## Dy3SbO3 (space group C2/m)
r²SCAN+rVV10 results
electron effective mass: 2.57 electron masses

## BiGeTe$_3$ (space group R-3, no. 148)
r²SCAN+rVV10 results
electron effective mass: 0.14 electron masses

## Bi2Al4O9 (space group Pbam)
HSE06 with spin-orbit coupling where it matters, over all directions results
electron effective mass: 0.65 electron masses

## Cd$_4$BeSe$_5$ (space group I-4, no. 82), carriers: electrons
HSE06 with spin-orbit coupling where it matters, over all directions results
electron effective mass: 0.15 electron masses